First-principles data

GGA-PBEsol predicts that trigonal CoPdCuSn in P3m1, trigonal (remark: without LO-TO splitting) has a highest zone-center phonon of 287 cm-1.
PET-OMat-S (machine-learned potential) predicts that FeW3 in Fm-3m (remark: without LO-TO splitting) has a highest zone-center phonon of 193 cm-1.
EAM (force field) predicts that orthorhombic TaPt in Pmma, orthorhombic (remark: doubtful: it relaxed to a cell whose proportions differ from the given one's by over 8%; without LO-TO splitting) has a highest zone-center phonon of 168 cm-1.
MACE-MPA-0 (machine-learned potential) gives Co3Pt4Ni2 in C2/m (remark: without LO-TO splitting) a highest zone-center phonon of 219 cm-1.
GGA-PBEsol gives tetragonal MoPt$_2$Ag in P4/mmm, tetragonal (remark: without LO-TO splitting) a highest zone-center phonon of 239 cm-1.
PET-OMAD-S (machine-learned potential) predicts that tetragonal Pt$_4$PdCu$_4$ in I4/mmm, tetragonal (remark: without LO-TO splitting) has a highest zone-center phonon of 211 cm-1.
PET-OMat-S (machine-learned potential) predicts that trigonal TaCrGaC in P$\bar{3}$m1, trigonal (remark: without LO-TO splitting) has a highest zone-center phonon of 692 cm-1.
GGA-PBEsol predicts that tetragonal BaIrNiSi$_2$ in I$\bar{4}$m2, tetragonal (remark: without LO-TO splitting) has a highest zone-center phonon of 395 cm-1.